DFT results

Within hybrid DFT (HSE06), Sc6TeSe5 [P3m1] is found to have a theoretical bandgap of 0.00 eV. A 2D form of ZnSc2S4 was studied in DFT-PBEsol (remark: doubtful), where its density of states N(E) averaged over approximately E_F ± 0.2 eV equals 0.264 states/eV per atom.